Computed values

Task: estimate the MACE-MPA-0 (machine-learned potential) result for a (11$\bar{2}$0)-oriented surface of NiCuSb$_2$ (space group P$\bar{3}$m1) (6.1 Å thick layer).
Answer: surface energy γ 0.71 J/m^2

Task: estimate the r²SCAN result for CaRh$_6$Ge$_3$Sb (space group P$\bar{6}$m2).
Answer: density of states N(E) averaged over approximately E$_F$ ± 0.4 eV 0.376 states/eV per atom